Calculations on a surface O atom (bonded to 3 Hf; 3.2 Å below the adsorbate-free surface's top heavy atom; one of 3 alike) beside intact adsorbed HfCp(NMe2)3 on fluorinated (-111) facet of m-HfO2 (θ_F = 18.3 nm⁻²) (at a coverage of 0.76/nm²) with PBEsol ΔSCF on r2SCAN+rVV10 geometries (remark: its lab check passed, but had no case like this; the surface is metastable, as it has a lower form; a bond of the surface opens) yield a BE(O 1s) relative to E_vac of the surface prior to adsorption (single-line experimental calibration) of 537.54 eV and an O 1s chemical shift referenced to the substrate's own O 1s line of -0.29 eV. With r2SCAN+rVV10, we obtain for 6-atom Mg cluster on α-cristobalite SiO2(101) with 4.9 F per 100 Å² (lowest-energy flat-lying configuration) (remark: the flat form isn't level) a minimum Mg–Mg distance within the cluster of 3.09 Å, a nearest-neighbor distance to a surface F atom of 3.25 Å, a Σq_Bader over the cluster atoms of 0.22 e, a total Hirshfeld spin moment of the cluster of 0.0 Bohr magnetons and a cluster/support interaction energy with the isolated cluster kept at its adsorbed geometry (positive for attraction) of 0.51 eV.